First-principles data

Task: estimate the r²SCAN result for Sr2NiPd3Ge4 (space group P-4m2, tetragonal).
Answer: volume-normalized absorption cross section of a small nanosphere in water (400–700 nm) 33 μm²/μm³ and volume-normalized absorption cross section of a small nanosphere in water (700–1350 nm) 4.5 μm²/μm³

Q: What does r²SCAN give for Ba3BN3 (space group P4/mmm)?
A: The convex hull distance ΔE_hull is 8 meV per atom, the cohesive energy of the solid is 4.81 eV/atom and the D_calc is 5.23 g/cm^3.

Task: estimate the r2SCAN+rVV10 result for SrLaAsS (space group R3m).
Answer: stiffness coefficient c11 110 GPa, stiffness coefficient c12 32.2 GPa, stiffness coefficient c13 38.8 GPa, stiffness coefficient c33 91.3 GPa, stiffness coefficient c44 45.2 GPa and stiffness coefficient c14 11.4 GPa

Q: What does HSE give for Ba3Hf2S7 (space group I4/mmm)?
A: The calculated Eg is 1.50 eV.

Task: estimate the r²SCAN result for Zn2(TeO3)F2 (space group Pnma, orthorhombic).
Answer: principal EFG component Vzz at the F site -5.49 ×10²¹ V/m² and EFG asymmetry parameter η at the F site 0.50

Task: estimate the r²SCAN result for ordered Ta0.1Nb0.9 (space group P4/mmm, tetragonal).
Answer: shortest Nb–Nb distance 2.85 Å and Ta–Nb nearest-neighbor distance 2.87 Å

Q: What does r²SCAN give for Hf4NiGa (space group P4/mcc, tetragonal)?
A: The bulk modulus of elasticity is 130 GPa.

Task: estimate the r2SCAN+U result for BaCuCoF6 (space group C2, monoclinic).
Answer: shear elastic modulus 16.7 GPa, modulus of elasticity in tension 46.1 GPa, lateral contraction ratio ν 0.38, D_calc 4.43 g/cm^3, bulk modulus of elasticity 61.5 GPa and universal elastic anisotropy (AU) 4.2